crystal	system	theory	remark	moment on the Co solute atom [Bohr magnetons]
substitutional Co on the Ni site at the Σ7(321)[1̄11] symmetric tilt grain boundary in CsCl-type NiAl	3.26 solute atoms per nm²	r²SCAN	the functionals differ on the solute's moment	1.02
Co substituted for Si at the (101) twin boundary in TiSi₂ (C54 structure)	2.49 solute atoms per nm², with a the shortest axis and c the longest	r²SCAN	the functionals differ on the solute's moment	1.56
cobalt at a Σ3 (112)[11̄0] symmetrical tilt grain boundary in face-centered cubic copper	substituting for Cu, 3.19 solute atoms per nm²	GGA-PBEsol	the solute's site lies off the boundary plane	1.29